Compound  Space group  Case  Functional  Remark  Formation enthalpy [eV atom⁻¹]
tetragonal intermetallic TaNbAu8Ag2  P4/mmm  superlattice with a 1 + 1 repeat  HSE06  doubtful: it includes the strain energy of another functional's geometry  -0.06
TaMnO2F4  P4/mmm  1 + 1 superlattice  r²SCAN  -  -2.83